A H_i-H_i pair in rutile TiO2 (charge +1, spin 1/2, about C1 symmetry, nucleus: Ti with 6 O at 1.87 to 2.03 Å, 2.87 Å from the atom with the most spin) was studied in PBEsol on HSE06 geometries (remark: hardly checked against measurements for such a metal; this charge is never the stable one; much of the isotropic part may be the PAW potential's error; the orbital term is left out, and may be large), where its ⁴⁷Ti isotropic hyperfine coupling constant equals 3.48 MHz.

Ti on Zr's site in monoclinic ZrO2 [P21/c] (charge +1, spin 1/2, about C1 symmetry, nucleus: Ti with 7 O at 1.86 to 2.29 Å, part of the defect, 2.07 Å from the atom with the most spin) was studied in PBEsol on HSE06 geometries (remark: transition-metal guests' couplings missed their lab check; a lower, rearranged state exists; much of the isotropic part may be the PAW potential's error; the orbital term is left out, and may be large), where its ⁴⁷Ti isotropic hyperfine coupling constant equals 2.24 MHz.

A Ti_i center in diamond cubic Si (charge +1, spin 3/2, about Td symmetry, nucleus: Ti with 10 Si at 2.47 to 2.77 Å, part of the defect and with the most spin) was studied in HSE (remark: transition-metal guests' couplings missed their lab check; much of the isotropic part may be the PAW potential's error; the orbital term is left out, and may be large), where its ⁴⁷Ti isotropic hyperfine coupling constant equals 14.1 MHz.

Within PBEsol on HSE06 geometries, a Ti_Hf center in ZrHfO4 [No. 7] (polar orthorhombic phase, Hf and Zr in alternate (001) planes, charge -1, spin 1/2, about C1 symmetry, nucleus: Ti with 7 O at 2.03 to 2.42 Å, part of the defect and with the most spin) (remark: transition-metal guests' couplings missed their lab check; much of the isotropic part may be the PAW potential's error; the orbital term is left out, and may be large) is found to have a ⁴⁷Ti isotropic hyperfine coupling constant of 33.1 MHz.